crystal & space group & case & method & maximum first-shell bond length around oxygen [angstrom] & ε$_⊥$ (normal to the (100) plane) [%] \\
\hline
CdSnO$_3$ & No. 12 & -2.4% equibiaxial strain in (100) & DFT-PBEsol & 2.365 & 2.091 \\